Simulation summary

Within transition-state theory on ωB97M-V//r²SCAN+rVV10, the reaction O-H* + MoO2(acac)2 → O-MoO2(acac)* + Hacac (MoO2(acac)2 = bis(acetylacetonato)dioxomolybdenum) on OH/NH-covered β-Si3N4(0001), with 6.0 OH nm⁻² and 6.0 NH nm⁻² (A = 1.50 nm², P = 10 Pa) (remark: r2SCAN+rVV10 missed its lab check on sticking probabilities; the slab has a lower form) is found to have a log10 of the net rate per site in s⁻¹, ignoring competing reactions (150 °C) of 4.0, a log10 of the net rate per site in s⁻¹, ignoring competing reactions (250 °C) of 3.3, a log10 of the net rate per site in s⁻¹, ignoring competing reactions (350 °C) of 2.4 and a log10 of the net rate per site in s⁻¹, ignoring competing reactions (450 °C) of 1.6.

Within scalar-relativistic MP2, the neon–tungsten neutral-atom pair in isolation (lowest state found, E(AB) − E(A) − E(B)) (remark: not checked against measurements; lacks spin-orbit coupling, which matters here) is found to have an interaction energy (2.4 Å apart) of 0.483 eV, an interaction energy (2.6 Å apart) of 0.267 eV, an interaction energy (2.8 Å apart) of 0.144 eV and an interaction energy (3 Å apart) of 0.074 eV.